Computed values

PBEsol gives V$_2$TiHfO$_8$ (space group Immm, orthorhombic) a formation energy of -2.86 eV per atom.
r2SCAN+rVV10 gives W$_2$MoO$_9$ (space group Cmmm, orthorhombic) a formation energy of -2.17 eV per atom.